revPBE+D3(BJ) predicts that ordered CuIn0.5Ga0.5O2 (P2/m) (uniaxial [100] strain of -1%) (remark: doubtful: the gap is so narrow that the bands may be inverted) has an effective mass of electrons of 0.47 mₑ.
DFT-PBEsol predicts that WMoO4 (P-6m2) has an effective mass of electrons of 0.64 mₑ.
DFT (LDA) predicts that ordered In0.5Sc0.25Al0.25N (P3m1) has an effective mass of electrons of 0.18 mₑ.
DFT (r2SCAN) predicts that ordered K0.5Li0.5NbO3 (R3) has an effective mass of electrons of 1.16 mₑ.
PBE+U gives BaAl2TiO6 (R32) an effective mass of electrons of 1.03 mₑ.
DFT-PBE predicts that ordered Ga1.5Al0.5O3 (Cm) (+3% biaxial strain parallel to (001)) has an effective mass of electrons of 0.25 mₑ.
DFT (r2SCAN) gives GeC3O8 (C2) (uniaxial [100] strain of +3%) an effective mass of electrons of 0.86 mₑ.
DFT (r2SCAN) gives layered LiNbO2 (pressure: 1.5 GPa) an effective mass of electrons of 1.65 mₑ.
PBE+D3 predicts that Zn2Cd3Sn3O8 (C2) has an effective mass of electrons of 0.91 mₑ.
DFT (LDA) predicts that ordered Si0.5Ge0.5 (R-3m) has an effective mass of electrons of 0.20 mₑ.
GLLB-SC gives ordered Ga0.4Al0.6Sb (Cm) (-3% biaxial strain parallel to (001)) an effective mass of electrons of 0.16 mₑ.
DFT-PBEsol gives InGa3Al2N6 (Cm) (uniaxial [010] strain of +1%) an effective mass of electrons of 0.19 mₑ.
rev-vdW-DF2 predicts that hexagonal BN (uniaxial [0001] strain of +1%) has an effective mass of electrons of 0.54 mₑ.
DFT-PBEsol gives BaK2S2 (P-3m1) (+1% uniaxial strain along [11-20]) an effective mass of electrons of 0.32 mₑ.
DFT-PBE predicts that Ca2NF (P-3m1) has an effective mass of electrons of 0.36 mₑ.
WC predicts that rock-salt LiCl (Fm-3m) (-2% biaxial strain parallel to (001)) has an effective mass of electrons of 0.46 mₑ.
DFT (r2SCAN) gives Zr3GeO8 (Amm2) an effective mass of electrons of 0.77 mₑ.
DFT-PBEsol gives ordered Hf0.5Zr0.5SiO4 (Amm2) an effective mass of electrons of 0.40 mₑ.
DFT (r2SCAN) predicts that chalcopyrite-type ZnGeP2 has an effective mass of electrons of 0.36 mₑ.
DFT-PBE predicts that Mg4As2O9 (P-3c1) has an effective mass of electrons of 0.37 mₑ.
LAK gives BaSrSnTiO6 (Pmmm) (remark: doubtful) an effective mass of electrons of 3.28 mₑ.
DFT (LDA) predicts that Y2CdS4 thiospinel (+3% biaxial strain parallel to (001)) has an effective mass of electrons of 0.21 mₑ.
DFT (r2SCAN) gives K2PdC2 (P-3m1) (-2.25% biaxial strain parallel to (10-10)) (remark: doubtful) an effective mass of electrons of 0.36 mₑ.
PBEsol+U gives Cu2ScAlO4 (C2/m) an effective mass of electrons of 0.60 mₑ.
DFT-PBE predicts that KLiTa2O6 (R3) (+2.4% biaxial strain in the (0001) plane, other dimensions held) has an effective mass of electrons of 0.82 mₑ.
DFT (r2SCAN) predicts that Al5P2As3 (R3m) (+1% biaxial strain in the (0001) plane) has an effective mass of electrons of 0.33 mₑ.
DFT-PBE gives ordered Na0.5Li0.5GaSe2 (C222_1) (uniaxial [010] strain of +1.5%) an effective mass of electrons of 0.26 mₑ.
PW91 predicts that a two-dimensional (2D) nanosheet of ordered WS1.5Se0.5 (biaxial strain ε∥ = +4%) has an effective mass of electrons of 0.29 mₑ.
TPSS predicts that Cs2PbO3 (Cmc21) has an effective mass of electrons of 0.50 mₑ.
DFT (r2SCAN) predicts that YIn2N3 (C2/c) has an effective mass of electrons of 0.16 mₑ.
DFT-PBEsol predicts that YScIn2N4 (Pm) (-1.5% biaxial strain parallel to (001)) has an effective mass of electrons of 0.27 mₑ.
DFT-PBEsol gives InGaAlP3 (P3m1) an effective mass of electrons of 0.13 mₑ.